Computed values

Calculations on Mg3Pb2As2O2 [I4/mmm] with PBEsol yield a C44 of 42.38 GPa. Calculations on GaIn2NAs2 [I-4m2] with PBE yield a crystallographic density Dx of 5.670 g/cm3, an average nearest-neighbour interatomic distance of 2.375 Å, a cell length a of 4.010 Å, a lattice parameter c of 16.88 Å and a mean distance between the nitrogen site and the 4 closest atoms of 2.287 Å.